First-principles data

Task: estimate the transition-state theory on r²SCAN+rVV10 result for the reaction Ru(PhEt)(Et-chd) → Ru(PhEt)* + Et-chd (Ru(PhEt)(Et-chd) = (1-ethyl-1,4-cyclohexadiene)(ethylbenzene)ruthenium) on amorphous SiO2 with 4.1 F per nm² (1.45 nm² cell, gas at 10 Pa) (remark: this method missed its lab check on sticking probabilities; a higher saddle may lie on the way; a lower path may exist; a structure isn't fully relaxed; an unconfirmed saddle; an upper limit; crowded by its periodic images; one patch of a glass that a learned potential made; the slab has a lower form).
Answer: log₁₀ of the net reaction rate per surface site (s⁻¹) at 150 °C, side reactions ignored -29.0, log₁₀ of the net reaction rate per surface site (s⁻¹) at 250 °C, side reactions ignored -22.4, log₁₀ of the net reaction rate per surface site (s⁻¹) at 350 °C, side reactions ignored -17.9 and log₁₀ of the net reaction rate per surface site (s⁻¹) at 450 °C, side reactions ignored -14.7

Task: estimate the transition-state theory on optB88-vdW//r²SCAN+rVV10 result for the reaction [C6H6N]* + CoCp(CO)2 → C5H5* + [C6H6N]Co(CO)2 (CoCp(CO)2 = dicarbonyl(cyclopentadienyl)cobalt) at a full inhibitor layer of aniline (bound by aniline → C6H6N* + ½ H2; 5.4 per nm²) on bare Cu(111) surface (10 Pa gas pressure, 1.48 nm² cell) (remark: not checked against measurements; from a constrained structure, not a true saddle; the final products' energy is unknown; the top may be a constrained point on the way into the layer; with estimated vibrations).
Answer: log₁₀ of the net reaction rate per surface site (s⁻¹) at 150 °C, side reactions ignored -86.6, log₁₀ of the net reaction rate per surface site (s⁻¹) at 250 °C, side reactions ignored -70.3 and log₁₀ of the net reaction rate per surface site (s⁻¹) at 350 °C, side reactions ignored -59.2